According to RPBE, C diffusion along the coincidence interface of Ru(0001) with Ta-terminated WC-type TaN(0001) (matched at 16:13 surface cells, rotated by 13.9°, TaN strained by 2.2% and 2.2%) (remark: the same calculation in r2SCAN missed its lab check; an idealized interface) has a migration barrier of the interstitial C (along [2-1-10]) of 2.62 eV and a migration barrier of the interstitial C (along [01-10]) of 2.62 eV.